DFT results

[HSE06 + Boltzmann transport with a constant mean free path] AgLuSi (P-62m, hexagonal), structure optimized with r2SCAN (remark: not checked against measurements): transverse orbital magnetoresistance Δρ/ρ (averaged over three axes, with field times mean free path at 100 T nm) = 3.1 %, transverse orbital magnetoresistance Δρ/ρ (averaged over three axes, with field times mean free path at 1000 T nm) = 110 %, longitudinal orbital magnetoresistance Δρ/ρ (averaged over three axes, with field times mean free path at 100 T nm) = 0.80 %, longitudinal orbital magnetoresistance Δρ/ρ (averaged over three axes, with field times mean free path at 1000 T nm) = 15 %
[HSE06 + Boltzmann transport with a constant mean free path] H2Hf2Pd (I4/mmm, tetragonal), structure optimized with r2SCAN (remark: not checked against measurements): transverse orbital magnetoresistance Δρ/ρ (averaged over three axes, with field times mean free path at 100 T nm) = 1.0 %, transverse orbital magnetoresistance Δρ/ρ (averaged over three axes, with field times mean free path at 1000 T nm) = 31 %, longitudinal orbital magnetoresistance Δρ/ρ (averaged over three axes, with field times mean free path at 100 T nm) = 0.54 %, longitudinal orbital magnetoresistance Δρ/ρ (averaged over three axes, with field times mean free path at 1000 T nm) = 15 %